With DFT (r2SCAN), we obtain for an O atom (neighbours Ga at 1.77 Å (which has 4 O), Zn at 2.03 Å (4 O), In at 2.14 Å (5 O)) in InGaZnO₄ in a low-density amorphous state at 4.75 g/cm³ (quenched sample no. 3, free of defects) (remark: not checked against measurements; a learned potential made the glass) an initial-state O 1s core-level binding energy shift relative to the O average in the defect-free film of -0.14 eV.